Computed values

SiSe in Pnma, (210) surface | r2SCAN+rVV10 | surface energy 0.15 J m⁻²
monoclinic Ba2AgAu2 in C2/m, #12, (100) surface plane | r2SCAN | surface energy 0.55 J m⁻²
rhombohedral Mn3CoSi4 in R3, #146, (01-12) surface plane | r2SCAN | surface energy 1.78 J m⁻²
orthorhombic Mn5Fe in Cmmm, #65, (130) surface plane | r2SCAN | surface energy 2.08 J m⁻²